{"formula": "Mn6FeCo", "sg": "P4/mmm", "xc": "GGA-PBEsol", "remark": "doubtful", "D(E) averaged from about 0.4 eV below to about 0.4 eV above EF [states/eV per atom]": 1.203, "spin polarization near the Fermi level [%]": 9.11, "largest on-site spin moment [μB]": 1.634}
{"formula": "monoclinic In7TlTe4", "sg": "Cm", "xc": "LDA", "D(E) averaged from about 0.4 eV below to about 0.4 eV above EF [states/eV per atom]": 0.305}
{"formula": "VNbO4", "sg": "I-4m2", "xc": "HSE", "D(E) averaged from about 0.4 eV below to about 0.4 eV above EF [states/eV per atom]": 0.013, "largest on-site spin moment [μB]": 1.664}
{"formula": "tetragonal PtRh2Sc", "sg": "P4/mmm", "xc": "LDA+SOC", "D(E) averaged from about 0.4 eV below to about 0.4 eV above EF [states/eV per atom]": 0.903}
{"formula": "monoclinic Ga2In3Tl3C6", "sg": "Pm", "xc": "r²SCAN", "D(E) averaged from about 0.4 eV below to about 0.4 eV above EF [states/eV per atom]": 0.137}
{"formula": "tetragonal Al3ZrHf12", "sg": "P4/mmm", "case": "neutral vacant Hf site (site 4 of 5), supercell of 32 atoms", "xc": "GGA-PBEsol", "D(E) averaged from about 0.4 eV below to about 0.4 eV above EF [states/eV per atom]": 0.994}
{"formula": "tetragonal Zn4Mg4Ba3", "sg": "I-42m", "xc": "vdW-DF-C09", "D(E) averaged from about 0.4 eV below to about 0.4 eV above EF [states/eV per atom]": 0.797}
{"formula": "hexagonal InNi2CoSb", "sg": "P-6m2", "xc": "SCAN", "D(E) averaged from about 0.4 eV below to about 0.4 eV above EF [states/eV per atom]": 0.780}